Calculated properties

When gaseous Si(OMe)3(dmp) (name: (3-dimethylaminopropyl)trimethoxysilane) is calculated with G0W0@ωB97X-D3(BJ)//ωB97X-D3(BJ) (remark: not checked against measurements), the ionization energy of occupied level 24, counted from the highest, degenerate levels grouped is 20.2 eV, the ionization energy of occupied level 25, counted from the highest, degenerate levels grouped is 22.1 eV, the ionization energy of occupied level 26, counted from the highest, degenerate levels grouped is 22.6 eV, the ionization energy of occupied level 27, counted from the highest, degenerate levels grouped is 24.5 eV, the ionization energy of occupied level 28, counted from the highest, degenerate levels grouped is 28.3 eV and the ionization energy of occupied level 29, counted from the highest, degenerate levels grouped is 30.5 eV.